DFT results

[DFT-PBEsol] Nb₂W₂Mo intermetallic in Fmm2, (010) slab, 6.8 Å thick: surface formation energy = 3.10 J m-2
[MACE-MPA-0 (machine-learned potential)] VMo₇ intermetallic in P4/mmm, substitutional iron on the molybdenum site (Fe(Mo)) (site 2 of 4), sublattice concentration 1/28: substitution energy E_sub = 0.72 eV
[DFT-PBEsol] BeZn3Te3S in R3m: average electronic part of the relative permittivity = 8.105, isotropically averaged refractive index n(λ → ∞) = 2.847
[DFT (r2SCAN)] Na₂AgPbCl₆ (sodium silver lead chloride) in R3, substitutional magnesium on the sodium site (Mg(Na)) (site 1 of 2), sublattice concentration 1/8: length of lattice vector a = 6.891 Å, cell length c = 18.93 Å, mean distance between the dopant and its 6 nearest neighbours = 2.545 Å, relative variation of the volume per atom = -0.677 %
[r²SCAN+D3(BJ)] Sc₂ZnN (scandium zinc nitride) in Cmcm, (001) slab, 8.8 Å thick: electron work function = 3.49 eV
[DFT-PBEsol] Sr2FeAuO6 in R-3, Ca substituting for Sr, 1 in 6 (remark: not the ground state; doubtful: the moment doesn't fit the electron count, so bands are partly filled on this k-mesh): D(E) averaged from about 0.4 eV below to about 0.4 eV above EF = 0.270 states/eV per atom, spin polarization near the Fermi level = -10.75 %, total spin magnetic moment of the cell = 10.69 μB, maximum site-projected spin moment = 2.696 μB
[r²SCAN+rVV10] Ag₃Zn₄Al₄ intermetallic in P-1, neutral hydrogen at an interstitial site (Hᵢ), cell size N_atoms = 33: D(E) averaged from about 0.4 eV below to about 0.4 eV above EF = 0.275 states/eV per atom
[hybrid DFT (HSE06)] CaPbHgO₂Cl₂ in Cm: calculated VBM–CBM gap = 3.93 eV